Relaxed structures from a DFT study of these cases:
- tetrakis(dimethylamido)hafnium adsorbed on a full inhibitor layer of (dimethylamino)trimethylsilane (bound by SiMe3(NMe2) + H* → SiC3H9* + C2H7N; 3.4 per nm²) on Si(100)-(2×1), with one OH and one H on each dimer, and every OH on the same side of the row
- the reaction O-[C3H9Si]* + Hf(NMe2)4 → O-Hf(NMe2)3* + [C3H9Si]NMe2 (Hf(NMe2)4 = tetrakis(dimethylamido)hafnium) at a full inhibitor layer of (dimethylamino)trimethylsilane (bound by SiMe3(NMe2) + H* → SiC3H9* + C2H7N; 3.4 per nm²) on Si(100)-(2×1), with one OH and one H on each dimer, and every OH on the same side of the row
- tetrakis(dimethylamido)hafnium adsorbed on a full inhibitor layer of (dimethylamino)trimethylsilane (bound by SiMe3(NMe2) + H* → SiC3H9* + C2H7N; 3.4 per nm²), less one molecule per cell, on Si(100)-(2×1), with one OH and one H on each dimer, and every OH on the same side of the row
- the reaction O-H* + Hf(NMe2)4 → O-Hf(NMe2)3* + HNMe2 (Hf(NMe2)4 = tetrakis(dimethylamido)hafnium) at a full inhibitor layer of (dimethylamino)trimethylsilane (bound by SiMe3(NMe2) + H* → SiC3H9* + C2H7N; 3.4 per nm²), less one molecule per cell, on Si(100)-(2×1), with one OH and one H on each dimer, and every OH on the same side of the row
- the reaction O-[C3H9Si]* + Hf(NMe2)4 → O-Hf(NMe2)3* + [C3H9Si]NMe2 (Hf(NMe2)4 = tetrakis(dimethylamido)hafnium) at a full inhibitor layer of (dimethylamino)trimethylsilane (bound by SiMe3(NMe2) + H* → SiC3H9* + C2H7N; 3.4 per nm²), less one molecule per cell, on Si(100)-(2×1), with one OH and one H on each dimer, and every OH on the same side of the row

They can include metastable forms and reference structures, such as a clean host or a free molecule. Learned potentials proposed many of the starting structures, and made any amorphous part.

A slab (C20H80HfN4O4Si60), relaxed in r2SCAN+rVV10 with the first 32 atoms held:
169
Lattice="10.8715 0 0 0 10.8715 0 0 0 32.5" pbc="T T F"
H 0.806 0.806 6.005
H 6.239 0.804 6
H 1.912 1.912 6.005
H 7.35 1.914 6
H 3.524 3.524 6.005
H 8.957 3.522 6
H 4.63 4.63 6.005
H 10.068 4.632 6
H 0.804 6.239 6
H 6.242 6.242 6.005
H 7.348 7.348 6.005
H 1.914 7.35 6
H 3.522 8.957 6
H 8.959 8.959 6.005
H 4.632 10.068 6
H 10.066 10.066 6.005
Si 0 0 6.928
Si 5.436 0 6.928
Si 2.718 2.718 6.928
Si 8.154 2.718 6.928
Si 0 5.436 6.928
Si 5.436 5.436 6.928
Si 2.718 8.154 6.928
Si 8.154 8.154 6.928
Si 4.077 1.359 8.287
Si 9.513 1.359 8.287
Si 1.359 4.077 8.287
Si 6.795 4.077 8.287
Si 4.077 6.795 8.287
Si 9.513 6.795 8.287
Si 1.359 9.513 8.287
Si 6.795 9.513 8.287
Si 8.128 0.024 9.637
Si 5.455 2.698 9.646
Si 10.852 2.738 9.635
Si 2.694 5.46 9.638
Si 0.02 8.134 9.646
Si 5.416 8.174 9.635
Si 8.177 5.413 9.655
Si 2.742 10.848 9.655
Si 1.352 1.367 10.927
Si 4.07 4.084 10.92
Si 6.786 6.803 10.928
Si 9.504 9.518 10.918
Si 6.795 1.354 11.075
Si 9.528 4.063 11.079
Si 1.363 6.794 11.076
Si 4.092 9.498 11.082
Si 10.858 0.006 12.24
Si 2.712 2.73 12.245
Si 5.423 5.443 12.244
Si 8.146 8.167 12.246
Si 8.173 2.692 12.469
Si 0.026 5.417 12.473
Si 2.74 8.129 12.478
Si 5.459 10.85 12.479
Si 4.01 1.41 13.685
Si 6.745 4.138 13.675
Si 9.45 6.846 13.678
Si 1.306 9.581 13.677
Si 9.572 1.268 13.767
Si 1.45 4.017 13.773
Si 4.143 6.704 13.779
Si 6.886 9.449 13.78
Si 2.197 0.518 14.889
Si 4.991 3.167 14.876
Si 7.646 5.94 14.885
Si 10.422 8.605 14.873
Si 0.508 2.205 14.953
Si 3.287 4.866 15.024
Si 5.965 7.627 14.964
Si 8.719 10.311 15.028
H 2.722 8.687 15.998
H 4.872 0.018 16.073
H 10.279 5.473 16.148
H 5.429 2.746 16.236
H 8.092 3.304 16.207
H 10.856 8.161 16.227
H 2.498 0.207 16.311
H 7.945 5.633 16.309
O 0.202 2.495 16.541
O 2.989 5.157 16.618
O 5.69 7.908 16.563
O 8.425 10.625 16.621
C 2.943 8.431 17.037
C 5.116 10.628 17.106
C 8.378 3.05 17.23
C 10.568 5.217 17.17
H 2.751 7.365 17.152
H 6.181 10.816 17.238
H 0.764 5.415 17.258
H 8.167 1.99 17.367
H 8.97 7.744 17.435
Si 10.164 3.444 17.546
Si 4.692 8.861 17.478
H 3.908 2.289 17.731
H 2.242 8.981 17.666
H 0.429 9.715 17.665
H 4.559 0.434 17.755
H 2.17 2.541 17.804
H 10.034 5.897 17.839
H 7.736 3.624 17.901
H 5.85 4.179 17.906
H 5.586 5.92 17.931
H 0.18 0.55 17.993
Si 3.45 4.651 18.135
Si 8.929 10.114 18.121
C 3.119 2.822 18.262
C 8.596 8.293 18.301
C 10.757 10.417 18.296
C 5.268 4.974 18.373
H 7.536 8.056 18.397
H 9.116 7.906 19.182
H 6.911 0.094 19.332
H 3.117 2.468 19.295
C 10.599 3.043 19.317
H 2.633 6.693 19.3
C 4.974 8.535 19.295
H 0.211 10.257 19.329
C 7.993 0.174 19.444
H 5.524 4.996 19.437
H 1.423 5.415 19.414
C 2.494 5.616 19.416
H 8.243 1.235 19.482
H 0.785 3.195 19.531
H 10.352 2.015 19.583
H 4.96 7.476 19.558
H 5.916 8.957 19.647
H 7.853 5.931 19.719
H 4.172 9.025 19.858
H 10.032 3.7 19.981
H 2.889 5.348 20.402
H 8.256 10.611 20.414
H 5.486 2.304 20.452
H 7.837 4.375 20.567
C 8.032 5.444 20.689
H 9.102 5.572 20.923
H 4.267 3.423 21.078
H 7.279 8.033 21.174
C 4.959 2.625 21.365
H 4.353 1.772 21.711
N 7.199 5.985 21.738
H 2.789 7.252 21.841
H 7.391 1.665 22.018
C 7.501 7.373 22.024
H 4.429 7.79 22.217
H 8.564 7.51 22.281
N 5.872 3.089 22.387
H 2.068 4.98 22.632
C 3.585 7.212 22.6
C 6.763 2.044 22.839
Hf 5.862 5.045 22.944
N 3.986 5.852 22.888
H 6.914 7.731 22.878
H 6.21 1.183 23.245
C 2.88 5.05 23.373
H 3.203 7.72 23.499
H 7.423 2.416 23.626
H 3.208 4.027 23.594
H 8.6 5.073 24.198
H 2.444 5.465 24.294
N 6.603 5.219 24.833
C 8.022 5.2 25.117
H 8.354 6.136 25.592
H 8.291 4.378 25.799
H 4.753 5.438 25.803
C 5.821 5.426 26.034
H 6.066 6.382 26.522
H 5.996 4.63 26.773

A slab (C20H80HfN4O4Si60), relaxed in r2SCAN+rVV10 with the first 32 atoms held:
169
Lattice="10.8715 0 0 0 10.8715 0 0 0 32.5" pbc="T T F"
H 0.806 0.806 6.005
H 6.239 0.804 6
H 1.912 1.912 6.005
H 7.35 1.914 6
H 3.524 3.524 6.005
H 8.957 3.522 6
H 4.63 4.63 6.005
H 10.068 4.632 6
H 0.804 6.239 6
H 6.242 6.242 6.005
H 7.348 7.348 6.005
H 1.914 7.35 6
H 3.522 8.957 6
H 8.959 8.959 6.005
H 4.632 10.068 6
H 10.066 10.066 6.005
Si 0 0 6.928
Si 5.436 0 6.928
Si 2.718 2.718 6.928
Si 8.154 2.718 6.928
Si 0 5.436 6.928
Si 5.436 5.436 6.928
Si 2.718 8.154 6.928
Si 8.154 8.154 6.928
Si 4.077 1.359 8.287
Si 9.513 1.359 8.287
Si 1.359 4.077 8.287
Si 6.795 4.077 8.287
Si 4.077 6.795 8.287
Si 9.513 6.795 8.287
Si 1.359 9.513 8.287
Si 6.795 9.513 8.287
Si 8.129 0.025 9.638
Si 5.455 2.698 9.646
Si 10.851 2.738 9.634
Si 2.693 5.46 9.637
Si 0.019 8.134 9.646
Si 5.416 8.174 9.635
Si 8.176 5.413 9.655
Si 2.742 10.847 9.654
Si 1.351 1.366 10.923
Si 4.07 4.084 10.919
Si 6.786 6.804 10.928
Si 9.505 9.519 10.919
Si 6.797 1.356 11.076
Si 9.527 4.062 11.079
Si 1.361 6.792 11.075
Si 4.093 9.498 11.08
Si 10.859 0.007 12.241
Si 2.71 2.729 12.24
Si 5.422 5.444 12.244
Si 8.145 8.169 12.246
Si 8.174 2.693 12.474
Si 0.023 5.416 12.473
Si 2.74 8.129 12.474
Si 5.462 10.851 12.477
Si 4.009 1.409 13.677
Si 6.743 4.141 13.677
Si 9.445 6.845 13.678
Si 1.309 9.578 13.676
Si 9.577 1.269 13.772
Si 1.448 4.013 13.768
Si 4.14 6.707 13.777
Si 6.889 9.454 13.782
Si 2.203 0.512 14.888
Si 4.985 3.166 14.87
Si 7.637 5.947 14.887
Si 10.426 8.601 14.871
Si 0.519 2.2 14.96
Si 3.28 4.868 15.017
Si 5.957 7.637 14.963
Si 8.729 10.309 15.032
H 10.276 5.467 16.044
H 4.853 0.027 16.087
H 8.123 3.207 16.084
H 2.693 8.702 16.131
H 5.416 2.728 16.227
H 10.868 8.163 16.224
H 2.508 0.203 16.31
H 7.936 5.641 16.31
O 0.224 2.492 16.551
O 2.966 5.16 16.608
O 5.678 7.926 16.558
O 8.447 10.616 16.627
C 8.371 3.037 17.136
C 10.554 5.224 17.072
C 5.142 10.652 17.112
H 0.752 5.41 17.165
C 2.961 8.46 17.163
H 6.213 10.835 17.193
H 2.769 7.396 17.301
H 8.153 1.993 17.353
Si 10.141 3.465 17.492
Si 4.731 8.888 17.517
H 3.689 2.286 17.577
H 9.214 7.743 17.603
H 7.706 3.663 17.733
H 10.021 5.916 17.727
H 0.443 9.718 17.69
H 4.619 0.473 17.774
H 5.835 4.206 17.751
H 2.29 9.02 17.816
H 5.588 5.94 17.928
H 0.185 0.551 18.027
Si 3.456 4.665 18.118
H 7.565 8.02 18.136
Si 8.937 10.116 18.136
H 2.069 2.58 18.182
C 3.116 2.846 18.318
C 5.279 4.963 18.303
C 8.603 8.296 18.318
C 10.764 10.415 18.322
H 1.456 5.694 19.226
H 6.935 0.254 19.267
H 3.434 2.506 19.309
C 10.509 3.159 19.293
H 8.881 7.955 19.32
C 5.109 8.55 19.315
C 8.012 0.216 19.436
H 5.574 4.89 19.353
C 2.53 5.648 19.408
H 0.213 10.249 19.356
H 8.374 1.242 19.514
H 10.522 2.099 19.549
H 2.895 6.672 19.494
H 0.596 3.58 19.6
H 5.06 7.489 19.561
H 6.092 8.916 19.614
H 8.02 5.504 19.844
H 9.733 3.629 19.909
H 4.366 9.067 19.931
H 7.208 3.172 20.285
H 2.68 5.163 20.379
H 8.178 10.612 20.408
C 7.882 5.688 20.923
H 6.868 6.103 21.043
H 8.59 6.462 21.225
C 7.125 3.457 21.346
H 0.222 5.467 21.404
H 6.084 3.782 21.512
H 10.393 0.925 21.581
H 1.582 2.344 21.555
N 8.069 4.49 21.711
H 0.071 7.194 21.746
H 7.28 2.551 21.941
C 0.386 6.231 22.179
H 1.472 6.282 22.346
C 10.215 1.306 22.599
C 1.315 2.659 22.577
H 1.712 3.665 22.733
H 9.132 1.295 22.769
N 10.757 2.634 22.788
Hf 9.485 4.19 23.16
H 10.659 0.583 23.301
H 1.839 1.983 23.27
N 10.529 5.904 23.388
H 10.379 7.875 24.127
H 6.768 4.828 24.358
C 10.718 6.875 24.438
H 0.906 6.966 24.72
N 8.478 3.717 24.861
C 7.139 4.184 25.16
H 6.434 3.346 25.273
H 10.154 6.585 25.324
H 9.968 2.457 25.635
C 8.969 2.819 25.887
H 8.312 1.943 26.007
H 7.11 4.759 26.096
H 9.026 3.315 26.867

A slab (C20H80HfN4O4Si60), relaxed in r2SCAN+rVV10 with the first 32 atoms held:
169
Lattice="10.8715 0 0 0 10.8715 0 0 0 32.5" pbc="T T F"
H 0.806 0.806 6.005
H 6.239 0.804 6
H 1.912 1.912 6.005
H 7.35 1.914 6
H 3.524 3.524 6.005
H 8.957 3.522 6
H 4.63 4.63 6.005
H 10.068 4.632 6
H 0.804 6.239 6
H 6.242 6.242 6.005
H 7.348 7.348 6.005
H 1.914 7.35 6
H 3.522 8.957 6
H 8.959 8.959 6.005
H 4.632 10.068 6
H 10.066 10.066 6.005
Si 0 0 6.928
Si 5.436 0 6.928
Si 2.718 2.718 6.928
Si 8.154 2.718 6.928
Si 0 5.436 6.928
Si 5.436 5.436 6.928
Si 2.718 8.154 6.928
Si 8.154 8.154 6.928
Si 4.077 1.359 8.287
Si 9.513 1.359 8.287
Si 1.359 4.077 8.287
Si 6.795 4.077 8.287
Si 4.077 6.795 8.287
Si 9.513 6.795 8.287
Si 1.359 9.513 8.287
Si 6.795 9.513 8.287
Si 8.129 0.025 9.639
Si 5.457 2.698 9.646
Si 10.851 2.738 9.637
Si 2.694 5.461 9.639
Si 0.02 8.136 9.647
Si 5.416 8.173 9.637
Si 8.176 5.413 9.657
Si 2.74 10.848 9.657
Si 1.348 1.365 10.93
Si 4.073 4.085 10.92
Si 6.787 6.803 10.932
Si 9.505 9.521 10.922
Si 6.798 1.357 11.078
Si 9.526 4.063 11.084
Si 1.362 6.795 11.077
Si 4.09 9.496 11.083
Si 2.714 2.73 12.24
Si 8.15 8.166 12.25
Si 10.852 0.01 12.252
Si 5.423 5.443 12.252
Si 8.174 2.694 12.482
Si 0.024 5.421 12.476
Si 2.737 8.129 12.483
Si 5.461 10.85 12.476
Si 4.013 1.409 13.68
Si 6.745 4.142 13.688
Si 9.452 6.849 13.691
Si 1.303 9.579 13.685
Si 9.57 1.27 13.79
Si 1.451 4.017 13.764
Si 4.139 6.703 13.786
Si 6.885 9.45 13.777
Si 2.202 0.518 14.886
Si 4.987 3.163 14.88
Si 7.645 5.949 14.897
Si 10.42 8.61 14.892
Si 0.524 2.209 14.956
Si 3.281 4.859 15.027
Si 5.96 7.634 14.968
Si 8.71 10.304 15.042
H 2.748 8.686 15.943
H 4.932 10.857 16.013
H 8.186 3.319 16.062
H 10.332 5.501 16.147
H 5.411 2.734 16.242
H 2.495 0.22 16.312
H 7.947 5.654 16.323
H 10.844 8.19 16.258
O 0.269 2.514 16.552
O 2.969 5.13 16.622
O 5.681 7.928 16.564
O 8.396 10.585 16.636
C 2.934 8.447 16.993
C 8.414 3.03 17.092
H 2.74 7.382 17.117
C 5.093 10.648 17.074
H 8.229 1.959 17.17
C 10.566 5.232 17.181
H 6.136 0.004 17.288
H 0.75 5.45 17.338
Si 10.172 3.45 17.517
Si 4.674 8.885 17.467
H 4.459 0.46 17.638
H 2.209 9.008 17.585
H 7.708 3.555 17.738
H 5.875 4.395 17.665
H 9.207 7.751 17.727
H 9.977 5.883 17.831
H 0.131 0.519 17.872
H 0.387 9.648 17.949
H 4.088 2.327 17.961
H 2.331 2.488 17.951
H 5.573 6.086 18.029
Si 3.491 4.694 18.139
H 7.525 8.029 18.148
Si 8.866 10.136 18.167
C 5.304 5.068 18.307
C 3.25 2.866 18.404
C 8.549 8.314 18.391
C 10.688 10.474 18.375
H 2.461 6.721 19.182
H 7.969 1.332 19.258
C 10.547 3.044 19.297
H 5.626 4.893 19.337
C 4.933 8.56 19.288
H 6.823 0.004 19.413
C 7.885 0.255 19.413
C 2.505 5.654 19.401
H 8.766 7.996 19.416
H 0.088 10.555 19.431
H 3.232 2.627 19.472
H 0.749 3.056 19.489
H 1.48 5.293 19.501
H 10.173 2.06 19.584
H 4.683 7.537 19.572
H 5.955 8.758 19.615
H 4.272 9.226 19.852
H 10.089 3.784 19.961
H 7.798 4.092 20.185
H 0.057 8.306 20.328
H 8.273 0.036 20.412
H 2.982 5.538 20.38
H 7.815 5.809 20.625
C 7.714 4.798 21.026
H 1.161 7.222 21.18
C 0.416 8.006 21.324
H 6.696 4.689 21.432
H 8.743 8.947 21.581
H 2.282 3.565 21.701
H 8.836 2.44 21.803
H 0.922 8.882 21.762
N 8.713 4.547 22.035
H 0.656 2.971 22.053
N 10.211 7.537 22.172
C 1.501 3.517 22.477
C 9.265 8.588 22.481
C 8.633 3.202 22.571
H 3.03 5.693 22.737
N 1.1 4.838 22.904
H 9.764 9.46 22.935
H 7.642 2.99 23
Hf 10.105 5.67 22.979
H 8.509 8.233 23.185
H 1.91 2.924 23.31
H 9.368 3.056 23.376
C 2.212 5.576 23.466
H 1.905 6.586 23.76
H 2.635 5.083 24.355
H 7.571 4.964 24.688
N 9.428 5.921 24.89
C 8.176 5.461 25.449
H 0.299 6.961 25.447
H 7.583 6.296 25.855
C 10.238 6.59 25.884
H 8.334 4.75 26.275
H 9.714 7.457 26.315
H 10.508 5.924 26.718

A slab (C12H56O4Si60), relaxed in r2SCAN+rVV10 with the first 32 atoms held:
132
Lattice="10.8715 0 0 0 10.8715 0 0 0 27.5" pbc="T T F"
H 0.806 0.806 6.005
H 6.239 0.804 6
H 1.912 1.912 6.005
H 7.35 1.914 6
H 3.524 3.524 6.005
H 8.957 3.522 6
H 4.63 4.63 6.005
H 10.068 4.632 6
H 0.804 6.239 6
H 6.242 6.242 6.005
H 7.348 7.348 6.005
H 1.914 7.35 6
H 3.522 8.957 6
H 8.959 8.959 6.005
H 4.632 10.068 6
H 10.066 10.066 6.005
Si 0 0 6.928
Si 5.436 0 6.928
Si 2.718 2.718 6.928
Si 8.154 2.718 6.928
Si 0 5.436 6.928
Si 5.436 5.436 6.928
Si 2.718 8.154 6.928
Si 8.154 8.154 6.928
Si 4.077 1.359 8.287
Si 9.513 1.359 8.287
Si 1.359 4.077 8.287
Si 6.795 4.077 8.287
Si 4.077 6.795 8.287
Si 9.513 6.795 8.287
Si 1.359 9.513 8.287
Si 6.795 9.513 8.287
Si 8.129 0.025 9.637
Si 5.456 2.698 9.646
Si 10.852 2.738 9.635
Si 2.693 5.46 9.637
Si 0.02 8.134 9.646
Si 5.416 8.173 9.635
Si 8.177 5.412 9.655
Si 2.741 10.848 9.655
Si 1.351 1.367 10.927
Si 4.069 4.084 10.918
Si 6.787 6.803 10.927
Si 9.505 9.52 10.918
Si 6.797 1.356 11.076
Si 9.528 4.062 11.08
Si 1.361 6.792 11.076
Si 4.093 9.497 11.08
Si 10.858 0.007 12.242
Si 2.71 2.732 12.243
Si 5.422 5.443 12.242
Si 8.146 8.168 12.243
Si 8.175 2.692 12.474
Si 0.026 5.415 12.476
Si 2.739 8.128 12.474
Si 5.461 10.851 12.476
Si 4.011 1.411 13.677
Si 6.744 4.142 13.675
Si 9.447 6.846 13.676
Si 1.308 9.577 13.676
Si 9.575 1.267 13.774
Si 1.451 4.015 13.777
Si 4.139 6.703 13.774
Si 6.887 9.451 13.777
Si 2.204 0.513 14.884
Si 4.989 3.166 14.872
Si 7.64 5.948 14.884
Si 10.424 8.602 14.873
Si 0.521 2.196 14.957
Si 3.289 4.867 15.028
Si 5.957 7.632 14.957
Si 8.725 10.303 15.028
H 4.869 0.001 16.009
H 8.137 3.271 16.045
H 10.304 5.433 16.009
H 2.707 8.697 16.035
H 5.421 2.736 16.232
H 10.856 8.171 16.232
H 2.503 0.211 16.309
H 7.939 5.647 16.308
O 0.234 2.478 16.554
O 3 5.162 16.623
O 5.671 7.914 16.554
O 8.436 10.598 16.623
C 10.57 5.21 17.045
C 5.135 10.646 17.044
C 8.379 3.024 17.082
H 0.769 5.389 17.144
C 2.944 8.46 17.076
H 6.206 10.823 17.144
H 8.194 1.958 17.208
H 2.757 7.395 17.21
Si 10.139 3.458 17.476
Si 4.703 8.894 17.474
H 4.605 0.485 17.68
H 3.817 2.309 17.692
H 7.686 3.574 17.719
H 5.848 4.296 17.744
H 10.038 5.92 17.679
H 9.253 7.744 17.701
H 2.248 9.017 17.704
H 0.411 9.733 17.739
H 0.144 0.569 18.05
H 5.578 6.005 18.047
H 2.124 2.579 18.065
Si 3.465 4.686 18.147
H 7.558 8.018 18.066
Si 8.901 10.123 18.149
C 3.139 2.864 18.342
C 8.573 8.301 18.346
C 5.287 5.001 18.358
C 10.723 10.436 18.357
H 6.852 0.134 19.281
C 10.472 3.154 19.288
H 1.415 5.57 19.279
C 5.031 8.592 19.287
C 7.93 0.234 19.405
H 8.169 1.298 19.377
H 3.323 2.537 19.37
H 5.596 4.856 19.397
C 2.493 5.667 19.405
H 2.734 6.73 19.38
H 8.752 7.978 19.376
H 0.163 10.287 19.395
H 10.298 2.119 19.583
H 0.618 3.416 19.578
H 4.863 7.555 19.581
H 6.044 8.863 19.582
H 9.793 3.783 19.873
H 4.342 9.214 19.868
H 2.743 5.298 20.404
H 8.183 10.739 20.405

A slab (C17H72HfN4O4Si59), relaxed in r2SCAN+rVV10 with the first 32 atoms held:
157
Lattice="10.8715 0 0 0 10.8715 0 0 0 32.5" pbc="T T F"
H 0.806 0.806 6.005
H 6.239 0.804 6
H 1.912 1.912 6.005
H 7.35 1.914 6
H 3.524 3.524 6.005
H 8.957 3.522 6
H 4.63 4.63 6.005
H 10.068 4.632 6
H 0.804 6.239 6
H 6.242 6.242 6.005
H 7.348 7.348 6.005
H 1.914 7.35 6
H 3.522 8.957 6
H 8.959 8.959 6.005
H 4.632 10.068 6
H 10.066 10.066 6.005
Si 0 0 6.928
Si 5.436 0 6.928
Si 2.718 2.718 6.928
Si 8.154 2.718 6.928
Si 0 5.436 6.928
Si 5.436 5.436 6.928
Si 2.718 8.154 6.928
Si 8.154 8.154 6.928
Si 4.077 1.359 8.287
Si 9.513 1.359 8.287
Si 1.359 4.077 8.287
Si 6.795 4.077 8.287
Si 4.077 6.795 8.287
Si 9.513 6.795 8.287
Si 1.359 9.513 8.287
Si 6.795 9.513 8.287
Si 8.129 0.023 9.642
Si 5.459 2.688 9.645
Si 10.852 2.738 9.638
Si 8.185 5.412 9.648
Si 2.693 5.459 9.637
Si 0.011 8.138 9.648
Si 5.417 8.176 9.636
Si 2.74 10.855 9.653
Si 1.352 1.369 10.933
Si 4.069 4.071 10.909
Si 6.804 6.808 10.914
Si 9.498 9.521 10.935
Si 6.797 1.347 11.086
Si 9.524 4.062 11.082
Si 1.353 6.793 11.068
Si 4.095 9.513 11.075
Si 5.457 5.418 12.197
Si 10.861 0.009 12.253
Si 2.712 2.732 12.254
Si 8.134 8.17 12.269
Si 2.729 8.147 12.444
Si 8.175 2.688 12.479
Si 0.016 5.421 12.475
Si 5.458 10.849 12.5
Si 4.015 1.421 13.703
Si 6.743 4.131 13.683
Si 4.156 6.701 13.659
Si 9.447 6.849 13.693
Si 1.311 9.579 13.688
Si 9.576 1.271 13.783
Si 1.43 4.015 13.777
Si 6.867 9.437 13.825
Si 2.203 0.519 14.897
Si 4.968 3.199 14.896
Si 3.285 4.916 14.927
Si 7.646 5.931 14.893
Si 10.421 8.612 14.887
Si 0.513 2.203 14.987
Si 5.914 7.573 14.954
Si 8.72 10.317 15.044
H 4.877 10.634 15.944
H 8.204 3.233 16.238
H 10.392 5.521 16.235
H 10.849 8.189 16.249
H 2.542 8.517 16.154
H 2.507 0.219 16.321
H 5.363 2.847 16.291
H 7.959 5.622 16.313
O 3.012 5.368 16.508
O 5.451 7.699 16.539
O 0.236 2.486 16.578
O 8.448 10.645 16.638
H 3.671 6 16.818
C 5.114 10.478 17.001
H 6.183 10.652 17.115
C 10.683 5.224 17.246
C 2.797 8.493 17.217
C 8.436 3.104 17.3
H 0.889 5.374 17.332
H 9.085 7.698 17.516
Si 4.612 8.762 17.503
H 4.573 0.371 17.561
H 8.172 2.078 17.555
Si 10.241 3.457 17.606
H 2.422 7.553 17.625
H 2.25 9.305 17.7
H 7.779 3.78 17.854
H 10.181 5.899 17.944
H 0.146 0.364 18.047
H 3.29 2.86 17.992
H 7.414 7.991 17.966
H 0.333 9.481 18.03
Si 8.826 10.059 18.149
C 8.445 8.238 18.216
H 4.931 2.37 18.478
C 10.643 10.303 18.473
H 4.385 4.034 18.716
C 4.063 2.984 18.767
H 6.772 0.169 19.219
H 8.653 7.844 19.217
H 2.103 5.465 19.284
C 4.971 8.37 19.288
C 7.84 0.119 19.433
H 2.347 1.057 19.432
C 10.744 3.05 19.354
H 0.951 3.179 19.493
H 4.775 7.314 19.501
H 10.854 10.308 19.547
H 8.203 1.14 19.562
H 10.489 2.029 19.642
H 5.993 8.592 19.596
H 2.145 7.155 19.82
H 4.297 8.954 19.922
H 3.96 0.573 19.982
H 10.239 3.728 20.049
N 3.571 2.649 20.088
C 3.133 1.277 20.172
H 7.419 3.415 20.172
C 1.982 6.118 20.151
H 7.215 5.893 20.34
H 7.961 10.482 20.395
H 0.931 6.05 20.477
H 6.321 2.406 21.121
C 6.89 3.344 21.135
H 2.733 1.063 21.166
N 2.902 5.753 21.203
C 6.741 5.726 21.322
N 6.014 4.478 21.358
Hf 4.022 4.066 21.472
H 6.071 6.567 21.513
H 7.654 3.255 21.922
H 3.147 7.699 22.002
H 7.543 5.749 22.076
C 2.843 6.687 22.31
H 1.829 6.762 22.732
H 1.603 3.48 22.812
H 3.513 6.377 23.121
N 3.641 3.283 23.303
C 2.238 3.177 23.653
H 1.959 2.147 23.918
H 5.558 2.972 24.078
C 4.512 2.869 24.376
H 1.976 3.819 24.508
H 4.34 1.818 24.658
H 4.358 3.474 25.283
